formula; case; theory; E_vac − E_CBM [eV]
ordered W0.5Mo0.5S2; nanosheet; LDA; 4.40